{"compound": "Mn-Fe-Co compound Mn₃Fe₅Co", "space_group": "Imm2, orthorhombic", "method": "DFT-PBEsol", "density [g/cc]": 8.635, "mean nearest-neighbour distance [angstrom]": 2.402, "a [angstrom]": 2.769, "b-axis lattice constant [angstrom]": 8.332, "lattice constant c [angstrom]": 8.385, "average bond length from Fe to its 8 closest atoms [angstrom]": 2.408}